Calculations on an O atom (of a hydroxyl; neighbours Ga at 1.95 Å (which has 4 O), Zn at 2.07 Å (5 O), Zn at 2.36 Å (5 O); H at 0.968 Å; 0.97 Å from the defect) at interstitial H (charge +1; as a hydroxyl; nearest metals Ga at 2.3 Å, Zn at 2.6 Å, Zn at 2.9 Å, Zn at 3.6 Å and Zn at 3.6 Å) in low-density a-InGaZnO4 (ρ = 5.53 g/cm³) (broadening = 1 eV, energy calibrated to expt. ZnO peak) with r2SCAN with half a core hole (remark: such values missed their lab check; a learned potential made the glass; includes a lasting rearrangement of the glass) yield an onset of the O K-edge absorption (where the cross-section reaches 0.25 Mb) of 534.42 eV, a centroid of the O K-edge absorption (over 528 to 548 eV) of 540.08 eV, a peak energy of the O K-edge absorption (1st of 2 peaks) of 536.5 eV and a peak energy of the O K-edge absorption (2nd of 2 peaks) of 544.8 eV.